Ba2TiZrO6 [P4/mmm] (-1% uniaxial strain along [100]) was studied in PET-OMAD-S (machine-learned potential), where its energy relative to the unstrained cell equals 1.068 meV/atom and its uniaxial stress, positive in tension equals -2.545 GPa.

Mo1 Te2 [P21/m] (under biaxial strain of +4.5% in the (001) plane) was studied in DFT-PBE, where its density of states within about 0.4 eV of the Fermi level equals 0.432 states/eV per atom.

Ba3 In2 O6 [I4/mmm] was studied in DFT-PBEsol, where its elastic constant C33 equals 154.9 GPa, its elastic constant C44 equals 38.61 GPa, its Poisson's ratio (Hill average) equals 0.329, its longitudinal speed of sound in a polycrystal equals 4.801 km/s, its transverse speed of sound in a polycrystal equals 2.425 km/s and its elastic Debye temperature equals 314.4 K.

Within MACE-MPA-0 (machine-learned potential), In4PAs2Sb [Pmm2] is found to have a bulk modulus of 51 GPa.

Within vdW-DF, IrCo2Ni [P21/m] (remark: doubtful: it includes the strain energy of another functional's geometry) is found to have a formation energy of 0.1 eV per atom.

Within DFT-r2SCAN, cubic PbVO3 [Pm-3m] (spins alternating (001) planes) is found to have a net magnetic moment of 0.0 μB per atom.

Al2 N1 P1 [P3m1] was studied in optB86b-vdW, where its lowest optical phonon at the zone centre (negative if imaginary) equals 146.1 cm⁻¹.

Hf1 N1 [P-6m2] was studied in DFT-PBE, where its density of states within about 0.2 eV of the Fermi level equals 0.799 states/eV per atom, its mean Fermi velocity equals 3.315 10⁵ m/s and its energy relative to the rocksalt structure equals 388.8 meV/atom.

Hf3 O8 Zr1 [Pmm2] was studied in DFT (LDA), where its volume equals 11 Å³ per atom.

Within GFN1-xTB (tight binding), As1 Ga3 P2 [P3m1] (lattice parameters set to In3P2As values) (remark: without LO-TO splitting) is found to have a highest zone-center phonon frequency of 260 cm⁻¹.

Within DFT-PBE, W2Mn2CS [Pmn21] (remark: doubtful) is found to have a density of 12.40 g/cm³, a mean distance to the nearest neighbour of 2.126 Å, a lattice constant a of 2.897 Å, a lattice constant b of 6.687 Å, a lattice constant c of 7.212 Å and a mean distance from the Mn site to its 2 nearest neighbours of 2.095 Å.

Hf1 Se4 Zr1 [I-4m2] was studied in SevenNet-0+D3(BJ) (machine-learned potential), where its volume equals 25 Å³ per atom.

Mo1 Si1 Sn1 [P3212] was studied in DFT-PBEsol, where its volume equals 16 Å³ per atom.

Within DFT-PBE, As1 B2 Cr4 Mn1 [I4/mcm] is found to have a formation energy of -0.3 eV per atom.

Sn3Ge3N8 [R-3m] (+2.25% biaxial strain in the (0001) plane) was studied in SevenNet-0 (machine-learned potential), where its energy relative to the unstrained cell equals 12.81 meV/atom and its mean in-plane stress, positive in tension equals 7.299 GPa.

Al4 C5 Hf1 Ta1 [R3m] was studied in MACE-MPA-0 (machine-learned potential), where its volume equals 12 Å³ per atom.

Within rev-vdW-DF2, a 2D sheet of Mo1 O6 W1 (uniaxial strain εxx = +1.5%, x ∥ shortest lattice vector) is found to have a mean electron effective mass of 0.45 electron masses.

Pb1 Sn4 Te5 [I4/mmm] (+1% uniaxial deformation along [100]) was studied in rSCAN, where its energy relative to the unstrained cell equals 0.607 meV/atom and its uniaxial stress, positive in tension equals 0.567 GPa.

Within DFT-PBE, Be1 N2 Si1 [P3m1] is found to have a formation energy of -1.1 eV per atom.

As1 Mn1 Na1 O4 [Pnma] was studied in HSEsol (remark: not the ground state), where its net magnetic moment equals 0.7 μB per atom.

ScCu3Se3 [R-3] (+3% biaxial strain in the (0001) plane, other dimensions held) was studied in DFT-r2SCAN, where its energy relative to the unstrained cell equals 15.10 meV/atom and its mean in-plane stress, positive in tension equals 4.191 GPa.

Within DFT-r2SCAN, Mg2Cd3Te5 [R3m] (+2% uniaxial strain along [0001], other dimensions held) is found to have a hole mass (harmonic mean over directions) of 0.319 m_e, an energy relative to the unstrained cell of 2.471 meV/atom and a uniaxial stress, positive in tension of 1.261 GPa.

Within GFN1-xTB (tight binding), Al6 As1 P5 [P-4m2] (remark: without LO-TO splitting) is found to have a highest zone-center phonon frequency of 426 cm⁻¹.

Within PET-OMAD-S (machine-learned potential), a 2D sheet of Cl3 Y1 (-0.75% in-plane biaxial strain) (remark: without LO-TO splitting) is found to have a highest zone-center phonon frequency of 302 cm⁻¹.

Within DFT-r2SCAN, Pb2 S1 Te1 [R-3m] is found to have a lowest optical phonon at the zone centre (negative if imaginary) of 15.57 cm⁻¹.

bct Sn [I4/mmm] (-1.2% biaxial strain in the (110) plane) was studied in DFT-r2SCAN (remark: doubtful), where its energy relative to the unstrained cell equals 1.011 meV/atom.

Within HSE06@PBE, Mg2 S1 Se1 [R-3m] (under biaxial strain of +1.2% in the (11-20) plane) is found to have a calculated smallest direct gap of 3.596 eV.

Within DFT-PBE, As2 Ga2 In1 P1 [Imm2] is found to have a formation energy of -0.3 eV per atom.

Within DFT-PBE, Cd1 P4 Zn1 [F222] (remark: without LO-TO splitting) is found to have a highest zone-center phonon frequency of 441 cm⁻¹.

Within DFT-PBEsol, In1 N4 Sc2 Y1 [I4/mmm] (+2.25% uniaxial deformation along [100], cell otherwise fixed) is found to have an energy relative to the unstrained cell of 5.864 meV/atom and a uniaxial stress, positive in tension of 6.699 GPa.

Within DFT-PBE, Ga2AlP3 [Imm2] is found to have an energy relative to the Cm order with 39% unlike pairs of 0.504 meV/atom.

Within DFT-PBE, Ga1 Ge1 Ta3 V3 [R3] (under 10 GPa pressure) is found to have a density of states within about 0.2 eV of the Fermi level of 1.458 states/eV per atom.